DFT results

Calculations on the initial uptake of bis(ethylcyclopentadienyl)ruthenium after the inhibitor 3-hexyne (100 Pa; a full layer wherever it stays) on uncovered Ru(0001) compared with a SiOCH surrogate, methylated amorphous SiO2 carrying 2.8 Si-bound CH3 and 1.4 OH per nm² (precursor at 10 Pa) with transition-state theory on optB88-vdW//r2SCAN+rVV10 (no better than guessing on published processes) (remark: r2SCAN+rVV10 missed its lab check on sticking probabilities; first steps on ideal surfaces, not a film's selectivity; one patch of a glass that a learned potential made; the slab may have a lower form; this approach missed its lab check on selectivity; uptake on Ru(0001) is rough; uptake on SiOCH may be too high) yield a base-10 logarithm of the uptake rate on Ru(0001) relative to SiOCH at 250 °C of -0.3 and a base-10 logarithm of the uptake rate on Ru(0001) relative to SiOCH at 350 °C of -1.1.